Computed values

MgBaS$_2$(001) (Pnma), 13.8 Å film; MACE-MPA-0+D3(BJ) (machine-learned potential); surface energy σ 0.7 J/m²
211 MAX phase vanadium aluminum carbide, neutral $\mathrm{N_{i}}$ defect, 32-atom cell; PBEsol; density of states within about 0.4 eV of the Fermi energy 0.539 states/eV per atom
ScGeTe, (100) film, about 10 Å thick (on the ordered crystal's own axes); BLYP; vacuum work function 4.1 eV
Fe$_4$Ga$_4$N (I4/mmm); PBEsol; atomic volume 12 Å^3/atom
Ga$_4$V$_2$Sc(101) (I4/mmm), 4.0 Å film; LDA; vacuum work function 4.8 eV
ordered In$_{0.6}$Al$_{0.4}$P$_{0.2}$Sb$_{0.8}$(11-20) (R3m), 4.4 Å film; HSE06; calculated band gap 2.0 eV
TiCuAl3 (P3m1); r2SCAN; density of states within about 0.4 eV of the Fermi energy 0.546 states/eV per atom
Sr$_3$SSe$_2$(010) (Immm), 12.3 Å film; HSE06; calculated band gap 3.2 eV
ordered Mg$_{0.4}$Cd$_{0.4}$Zn$_{0.2}$S (Cm), $\mathrm{Cu_{Zn}}$ defect, 1 in 5; r²SCAN+D4 (remark: doubtful: it includes the strain energy of another functional's geometry); substitution energy E$_{sub}$ 2.1 eV
InSe$_2$, neutral $\mathrm{V_{In}}$ defect in a sheet, 24-atom cell; LDA (remark: doubtful); vacuum work function 5.5 eV
Pb$_3$Ba$_5$O$_8$ (I4mm); rev-vdW-DF2; calculated band gap 1.9 eV
Zr2TiMoC4 (P-1), Ge substituting for C (next to 2 Mo, 1 Ti and 3 Zr), 1 in 16; vdW-DF3-opt2; density of states within about 0.4 eV of the Fermi energy 0.332 states/eV per atom
ordered Cs$_{0.75}$K$_{0.25}$Cl (Cmmm), neutral $\mathrm{Cs_{K}}$ defect, 32-atom cell; r2SCAN; calculated maximum bandgap in the neighbourhood of the Fermi energy 5.451 eV; calculated E$_{LUMO}$ − E$_{HOMO}$ 5.451 eV
Ru2PtCuAl2 (P4/mmm); PET-MAD-S 1.6 (machine-learned potential) (remark: without LO-TO splitting); top zone-centre optical mode 334 1/cm
HfSTe (P3m1), sheet, 2 layers; HSE06+D3(BJ); E$_{vac}$ − E$_{CBM}$ 4.5 eV
TiSnO$_3$, sheet; TM; VBM depth below vacuum 5.5 eV